Simulation summary

| formula | system | theory | remark | result |
|---|---|---|---|---|
| Ga dangling bond with two As and one O back-bond near the Al₂O₃/cation-terminated In₀.₅Ga₀.₅As(001) interface | 0.5 Å into the In0.5Ga0.5As from interface 1, the upper cation-terminated (001) face of In0.5Ga0.5As against Al2O3, total charge 0, reaction: Ga• + H2O → Ga-OH + H | r²SCAN+rVV10 | one path at one site in one model; the released atom ends up bonded, not free; not checked against measurements | ΔE_TS vs. DB⁰ + H₂O(g) 0.21 eV |
| aqueous cleavage of the In-N bond of [In(OH)3-NH2]⁻ (a cluster model of InN in an alkali) by HF with H3O⁺ | microsolvated by 3 additional H2O, c(preassociated etchant) = 1 mol/L, entering ligand first adds to the metal center | PBE0-D3(BJ)/SMD//B3LYP-D4 | this method missed its lab check; includes the metal's uptake of water; the metal may hold too few waters | ΔG_RC relative to isolated reactants (T = 25 °C) -159.5 kJ/mol; ΔG‡(TS1) vs. separated reactants (In–F formation, 25 °C) -133.3 kJ/mol; intermediate free energy referenced to the free reactants (bond not yet broken, entering group other than water bonded to the metal, 25 °C) -164.3 kJ/mol; ΔG of TS2 vs. separated reactants (In–N cleavage, 25 °C) -119.0 kJ/mol; ΔG_PC relative to isolated reactants (T = 25 °C) -152.1 kJ/mol |
| ligand redistribution ZrF₄(g) + BH₃(g) → ZrHF₃(g) + BH₂F(g) | - | CCSD(T)//ωB97X-D3(BJ) | not checked against measurements | molar reaction enthalpy Δ_rH at T = 298 K 73.8 kJ/mol |
| ligand redistribution HfF₄(g) + Al(CH₃)₂Cl(g) → HfClF₃(g) + Al(CH₃)₂F(g) | - | ωB97X-D3(BJ) | - | r(Hf–F) of the reacting bond in the first reactant 1.90 angstrom; BO_Mayer(Hf–F) of the reacting bond in reactant 1 0.98; Hf Hirshfeld charge (first reactant) 1.07 e; length of the reacting Al–Cl bond in the second reactant 2.11 angstrom; Mayer bond order of the second reactant's reacting aluminum–chlorine bond 1.14; Hirshfeld atomic charge q(Al) in the second reactant 0.58 e |